CaNa2SiO4 in P213, cubic, compare: mixture; RPBE; RPBE band gap 3.34 eV
Hf2GeSiTe2 in P-4m2; r2SCAN; ρ(300 K) for 8 nm × 8 nm wire from r2SCAN 32.1 uOhm cm
titanium indium boride (Ti2InB2) in P-6m2, hexagonal; r2SCAN; electron-phonon resistivity at 300 K 14.1 uOhm cm
Tl-Pb compound TlPb3 in Pm-3m, cubic; linear response in PBEsol; λ 1.06
rubidium gallium oxide (RbGaO2) in I-42d, tetragonal; r2SCAN; electronic contribution to the dielectric constant 3.05; lowest optical phonon frequency at Γ 85 1/cm; maximum zone-center phonon frequency with LO-TO splitting 797 1/cm
GaKSbH in P3m1, trigonal; the Wannier-Mott model (on r2SCAN's masses and permittivity); Wannier exciton Bohr radius aX 62.0 Å; Wannier-Mott exciton binding energy 0.015 eV
calcium vanadium oxide (CaV2O6) in C2/m, monoclinic; r2SCAN+rVV10; volume 12.1 Å³/atom
TaNb2InC2 in R3m; r2SCAN, from the Fermi surface; average unscreened plasma frequency 1.96 eV
CoLi2IO6 in R-3, rhombohedral, spin polarisation off; r2SCAN+U; heat of formation -1.15 eV/atom
AcGeSb in Cmcm, orthorhombic; r2SCAN+rVV10; volume 29.3 Å³/atom
Li-Ti-Zn-Al compound LiTi2Zn2Al in P4/mmm, tetragonal; PBEsol with the coupling to phonons; γ 11.14 mJ/(mol K²)
thallium aluminum oxide (TlAlO2) in R32, rhombohedral; a calculation of effective masses (r2SCAN on HSE06's structure, without spin-orbit coupling); effective hole mass mh* along the direction of smallest mass 1.09 m₀; mh* along the heaviest direction 1.65 m₀; splitting between the top two valence bands at the VBM 0.94 eV; minimum CB to CB+1 separation ΔE_min around the CBM 1.27 eV; minimum energy spacing between the highest and second-highest valence bands near the band edge 0.78 eV
Bi2ICl in C2/m, monoclinic; r2SCAN+rVV10; heat of formation -0.56 eV/atom
cadmium zinc telluride (Cd3ZnTe4) in I-42m, tetragonal, temperature: 300, bands: hse06, carriers: electrons, doping: 19; strained cells' stresses (r2SCAN+rVV10); longitudinal elastic constant cl (input to AMSET) 66 GPa
CaSnO3 in R-3; r2SCAN; maximum zone-center phonon frequency without the nonanalytic correction 624 1/cm; position of the strongest Raman peak between 120 and 400 cm⁻¹ 158 1/cm; differential Raman cross-section per unit volume of the most intense peak between 120 and 400 cm⁻¹ 18.8 10⁻⁹ per cm and steradian; total Raman efficiency S_tot in the 120–400 cm⁻¹ window without LO lines 79.5 10⁻⁹ per cm and steradian; fraction of the full spectrum's integrated Raman intensity due to the strongest line from 120 to 400 cm⁻¹ 8 %
platinum indium antimonide (Pt2InSb) in P-3m1, trigonal; r2SCAN; crystal density 12.70 g/cc; energy above the convex hull of competing phases 25 meV per atom; cohesive energy of the solid 4.63 eV/atom; Fermi-level density of states 0.37 per eV per atom